{"formula": "amorphous-phase La₂Si₂O₇", "case": "reaction Si-O + H2O → Si-OH + H-O of one molecule with one Si-O bond, one representative site: d(Si–O) = 1.64 Å, attacked Si neighbors 4 O, leaving O neighbors 1 Si + 2 La, ∠Si–O–X = 95°, 118° from this bond", "xc": "transition-state theory on r²SCAN+rVV10", "remark": "not checked against measurements; a learned potential made the glass; other bonds change too; may be several orders of magnitude too high; the search is unsure in glasses with a metal; the highest of 3 saddles; includes the molecule's move from another atom, where it may react more easily; rough, as the saddle's unstable mode wasn't resolved; a higher saddle may lie on the way; no tunnelling or back reaction", "lg k at 25 °C (rate constant k in s⁻¹, reactant molecule already beside the bond)": -11.7}
{"formula": "(100) facet of AgCl", "case": "reaction Ag* + Cl* + HNMe2(g) → Ag(NMe2)* + HCl(g) at a top Ag atom (originally bonded to 4 Cl), lateral cell area of 1.81 nm²", "xc": "RPBE//r²SCAN+rVV10", "remark": "not checked against measurements; includes a rearrangement of the surface; the whole slab distorted, so it may not be the real surface", "reaction energy of ligand uptake [eV]": 1.41}
{"formula": "Hf1 Ir1 Sn1", "sg": "P-62m", "case": "r2SCAN-relaxed structure", "xc": "r²SCAN + Boltzmann transport with a constant mean free path", "remark": "this method missed its lab check; so anisotropic that a polycrystal's value can lie far from the mean; numerically unsure, as it hardly conducts in one direction", "single-band carrier concentration at 295 K from the absolute value of the mean RH [×10²² cm⁻³]": 0.148}
{"formula": "gaseous ZnCl(OPh)", "xc": "PBE0-D3(BJ)", "dipole moment [D]": 0.41, "HOMO level [eV]": -6.47, "calculated HOMO–LUMO gap [eV]": 5.01, "ZPE [kJ mol⁻¹]": 251.4, "S° at T = 298 K [J/(mol K)]": 394, "harmonic IR peak position of the most intense band [cm-1]": 1308}
{"formula": "[Hg(OH)(H₂O)₂]⁺(aq) = [Hg(OH)₂(H₂O)](aq) + H⁺(aq)", "xc": "DLPNO-CCSD(T)/CBS//B3LYP-D4 plus ωB97M-V/SMD solvation with no outer waters and a literature proton hydration energy", "remark": "the same calculation in ωB97M-V/SMD missed its lab check; the method's mean absolute error on like measurements is 4.4 log units", "pK_a at 25 °C": -1.6}
{"formula": "the gas-phase reaction Ag(MeCp) → Ag + MeCp", "xc": "a collision-limit estimate on ωB97M(2)//PBE0-D3(BJ)", "remark": "not checked against measurements", "log10 of the upper limit to the high-pressure-limit rate constant (s⁻¹) at 200 °C": 0.5, "log10 of the upper limit to the high-pressure-limit rate constant (s⁻¹) at 300 °C": 3.3, "log10 of the upper limit to the high-pressure-limit rate constant (s⁻¹) at 400 °C": 5.2}
{"formula": "Ga1 N1", "sg": "F-43m", "case": "Mn on Ga's site at the intrinsic stacking fault on (111), q = -1", "xc": "HSE06 on r²SCAN geometries", "remark": "not checked against measurements", "dopant segregation energy at the site closest to the fault plane, taken from the side of the polar fault with the lower dopant energy, negative values meaning segregation is favored [eV]": 0.115, "minimum segregation energy over sites near the planar fault, for the side of the polar fault on which the defect has the lower energy, negative if bound to the fault [eV]": -0.013}
{"formula": "Mo1 Si2", "sg": "I4/mmm", "case": "free-standing 1.17 nm thick (001) film, 9 atomic planes, both surfaces ending in Si 1.29 Å above the adjacent Mo plane as cut, ordered H overlayer adsorbed on the upper surface at a coverage of 9.7 atoms nm⁻²", "xc": "DFT-r2SCAN", "vertical distance of hydrogen above the slab's uppermost atom [Å]": 1.49, "shortest H(ads)–Si interatomic distance [Å]": 1.49}
{"formula": "t-phase HfO₂ (P42/nmc) with 6.25% Ba (cation-site basis) and 3.12% compensating O vacancies (O-site basis)", "case": "fully relaxed Hf₃₀Ba₂O₆₂ supercell, one special quasi-random structure", "xc": "r²SCAN+rVV10", "remark": "this method missed its lab check; the tetragonal cell is distorted, and is tetragonal only on average", "total energy difference with respect to the polar Pca2_1 polymorph [meV per formula unit]": 3.4}
{"formula": "elementary step Ta(NH₃)Cl₃* → Ta(NH₂)Cl₃* + H* on the N-terminated (10-11) surface of ε-phase TaN", "xc": "harmonic transition-state theory on RPBE//rev-vdW-DF2", "remark": "further bonds break past the saddle", "decadic logarithm of the forward rate coefficient in s⁻¹ at 200 °C": 5.9, "decadic logarithm of the forward rate coefficient in s⁻¹ at 300 °C": 7.0, "decadic logarithm of the forward rate coefficient in s⁻¹ at 400 °C": 7.8, "base-10 logarithm of the per-site reverse rate constant in s⁻¹ at 300 °C and unit coverages": -3.4}
{"formula": "gaseous TiCl3(OEt)", "case": "name: trichloro(ethoxo)titanium", "xc": "B2GP-PLYP-D3(BJ)//ωB97X-D3(BJ)", "remark": "not checked against measurements", "vertical ionisation energy (VIE) [eV]": 11.18, "vertical electron affinity [eV]": 1.24, "adiabatic electron affinity [eV]": 1.96, "vertical photodetachment energy of the anion [eV]": 2.50}
{"formula": "a single Ir adatom at an A step (with a square microfacet), with Sn in every second site of its edge, of Ir(111)", "xc": "DFT-PBEsol", "remark": "the same calculation in r2SCAN+rVV10 missed its lab check on metal adatoms; the adatom is metastable, as it's lower once it enters or rearranges the surface; the added element's arrangement is assumed", "adatom binding energy at the foot of the step, relative to the free atom (negative if bound) [eV]": -7.526}
{"formula": "amorphous mixed oxide of indium, gallium and zinc in the atomic proportions 4:1:1", "case": "O atom (bonded to 3 In and 1 Zn; 2.88 Å from the defect) at an O vacancy (charge +2; the missing O was bonded to 2 In and 1 Ga; nearest metals In at 2.1 Å, In at 2.2 Å, Ga at 2.2 Å, In at 3.2 Å and In at 3.9 Å)", "xc": "HSE06 on r²SCAN geometries", "remark": "such values missed their lab check; a learned potential made the glass", "¹⁷O quadrupolar coupling constant C_Q [MHz]": 3.44}
{"formula": "gaseous Fe(CO)3(CNMe)", "case": "name: tricarbonyl(methyl isocyanide)iron", "xc": "PBE0-D3(BJ)//ωB97X-D3(BJ)", "remark": "not checked against measurements; a ground state's spin is unsure", "vertical ionisation energy (VIE) [eV]": 7.03, "adiabatic ionisation energy [eV]": 6.40, "vertical electron affinity [eV]": 0.84, "adiabatic electron affinity [eV]": 1.63}
{"formula": "tetragonal (P42/nmc) ZrO2 with La on 6.25% of the cation sites and compensating vacancies on 1.56% of the O sites", "case": "clamped to the polar phase's (111) plane at -1% biaxial strain, in its own lowest orientation, one quasi-random Zr30La2O63 cell", "xc": "r²SCAN+rVV10", "remark": "not checked against measurements", "tr(ε∞)/3": 5.04}
{"formula": "L12 Al₃Sc", "sg": "Pm-3m", "case": "substitutional Y on the Sc site (YSc)", "xc": "DFT-PBEsol", "remark": "not checked against measurements", "change in defect formation energy at -1.5% volumetric strain under hydrostatic deformation [meV]": 68, "change in defect formation energy at +1.5% volumetric strain under hydrostatic deformation [meV]": -66, "E_f(ε) − E_f(0) for biaxial strain ε = -2% in the (001) plane [meV]": 147, "E_f(ε) − E_f(0) for biaxial strain ε = +2% in the (001) plane [meV]": -132, "change in defect formation energy at -1% strain under uniaxial stress along [100] [meV]": 29, "change in defect formation energy at +1% strain under uniaxial stress along [100] [meV]": -28}
{"formula": "an isolated pair of neutral Be and Tc atoms", "case": "lowest electronic state found, relative to the separate atoms", "xc": "scalar-relativistic Hartree-Fock", "remark": "not checked against measurements", "pair potential V(r) at r = 0.8 Å [eV]": 84.93, "pair potential V(r) at r = 0.9 Å [eV]": 52.94, "pair potential V(r) at r = 1 Å [eV]": 33.55, "pair potential V(r) at r = 1.1 Å [eV]": 21.40, "pair potential V(r) at r = 1.2 Å [eV]": 13.98, "pair potential V(r) at r = 1.3 Å [eV]": 9.413}
{"formula": "(110) facet of MgF₂", "case": "reaction MgBr2* → Mg vacancy + MgBr2(g) at a top Mg atom (originally bonded to 5 F), lateral cell area of 1.58 nm²", "xc": "rev-vdW-DF2//r²SCAN+rVV10", "remark": "not checked against measurements; a state may be metastable", "etch product desorption energy [eV]": 3.53}
{"formula": "gas-phase ion-pair formation e⁻ + tBuNHNH2 → (CH3)2CNHNH2⁺ + CH3⁻ + e⁻", "case": "parent molecule: tert-butylhydrazine", "xc": "PBE0-D3(BJ)//ωB97X-D3(BJ)", "remark": "not checked against measurements", "thermodynamic energy threshold E_thr at 0 K [eV]": 8.46}
{"formula": "amorphous mixed oxide of indium, gallium and zinc in the atomic proportions 10:1:1", "case": "In atom (bonded to 6 O at 2.14 to 2.36 Å), melt-quench model no. 2, without defects", "xc": "HSE06 on r²SCAN geometries", "remark": "such values missed their lab check, which had only other elements; a learned potential made the glass", "¹¹⁵In C_Q [MHz]": 191}
{"formula": "clean Ru(0001)", "case": "surface Ru atom (bonded to 9 Ru, and to Cl and Si of the adsorbate; level with the adsorbate-free surface's top heavy atom) beside reacted SiH2Cl2 (split into Cl2Si (on Ru) and 2 × H (on Ru)), 0.99 nm⁻² coverage", "xc": "r²SCAN+rVV10", "remark": "other products may be lower", "shortest Ru–Ru bond [Å]": 2.59, "max. Ru-Ru bond distance [Å]": 2.77, "substrate–adsorbate bond distance d(Ru–Cl) [Å]": 2.52, "substrate–adsorbate bond distance d(Ru–Si) [Å]": 2.76}
{"formula": "clean (001) surface of silicon with 2×1 periodicity", "case": "reaction H2O(g) → OH* + H* (dissociative adsorption) at the two atoms of one dimer (bare Ge and bare Ge), 2.36 nm² slab cell", "xc": "r²SCAN+rVV10", "remark": "this method missed its lab check on barriers", "energy of the transition state above the separated reactants [eV]": 0.12, "reverse reaction barrier [eV]": 1.44}
{"formula": "C vacancy near the SiO₂-covered polar faces of 4H-SiC", "case": "in the 4H-SiC, 3.8 Å away from interface 1 with SiO₂, Si face (0001)", "xc": "TASK", "remark": "one site in one model; the same calculation in HSE06 missed its lab check", "(+2/+1) charge transition level above the VBM of 4H-SiC [eV]": 1.14, "(+1/0) charge transition level above the VBM of 4H-SiC [eV]": 1.41, "(0/-1) charge transition level above the VBM of 4H-SiC [eV]": 2.24, "(-1/-2) charge transition level above the VBM of 4H-SiC [eV]": 2.26}
{"formula": "the gas-phase protolysis SiH3N(CH3)2 + HCOOH → SiH3OCHO + HN(CH3)2", "xc": "ωB97M-V//ωB97X-D3(BJ)", "κ_Eckart (highest TS, 100 °C)": 1, "κ_Eckart (highest TS, 200 °C)": 1, "κ_Eckart (highest TS, 300 °C)": 1, "κ_Eckart (highest TS, 400 °C)": 1}